Calculated properties

We ran PBEsol on HSE06 geometries on the Mn-F pair (Mn_{Ga}–F_{N}) in GaN (charge -1, spin 5/2, about C1 symmetry, nucleus: Ga with 4 N at 1.91 to 1.97 Å, 3.15 Å from the atom with the most spin) and found that its C_Q(⁶⁹Ga) is -9.58 MHz and its spin density integrated over the atom's Voronoi cell is 0.015 electrons. We ran r²SCAN on HSE06 geometries on Be on Ga's site next to a vacancy of Ga in β-Ga2O3 [C2/m] (charge -1, spin 1/2, on the Ga site with 4 O at a mean 1.84 Å and the Ga site with 6 O at a mean 2.00 Å, about C1 symmetry, nucleus: Ga with 5 O at 1.86 to 2.05 Å, 2.72 Å from the atom with the most spin) (remark: this charge is never the stable one; the ground state is unsure) and found that its C_Q(⁶⁹Ga) is 17.1 MHz and its spin density integrated over the atom's Voronoi cell is 0.002 electrons.